DFT results

Task: estimate the r2SCAN result for ZrSi4GeN8 in I-4 (ε_biax = +0.8% in the (001) plane).
Answer: calculated smallest valence-to-conduction band gap at the same k-point 2.844 eV

Q: What does PBEsol give for Cu3TaSe2S2 in Cmm2 (ε_biax = -1% in the (001) plane)?
A: The calculated smallest valence-to-conduction band gap at the same k-point is 2.064 eV.

Task: estimate the revPBE result for BiScN2 in C2/m.
Answer: calculated smallest valence-to-conduction band gap at the same k-point 0.902 eV

Task: estimate the HSE06@PBE result for InGa3Al2N6 in P3m1 (ε_biax = -1% in the (11-20) plane).
Answer: calculated smallest valence-to-conduction band gap at the same k-point 2.241 eV